Simulation summary

Sn$_4$S$_4$Se$_3$Te [P3m1, trigonal], uniaxially strained by +1% along [11-20]; PBE+D3(BJ); mean transverse strain -0.312 %